{"compound": "Pt segregant at the Σ11 (113)[1-10] STGB in fcc Ir", "system": "one segregated atom for every 0.86 nm² of boundary", "method": "r²SCAN", "remark": "this method missed its lab check", "energy change on moving the solute from a substitutional site in bulk Ir to the most stable segregation site [eV]": -0.18}